First-principles data

r²SCAN predicts that a neutral Te-on-Se antisite in MgHg3Se2Te2 (Cmm2) (32-atom cell) has an average outward displacement of the defect's nearest neighbors of 0.133 Å and a largest displacement magnitude among host-lattice atoms of 0.231 Å.

GGA-PBEsol predicts that the tetragonal TiCrN(100) surface (P4/nmm) (7.3 Å film) (remark: doubtful) has an average nearest-neighbour interatomic distance of 1.949 Å, a vertical distance between the film's topmost and bottommost nuclei of 5.878 Å and a shortest nearest-neighbor distance of 1.879 Å.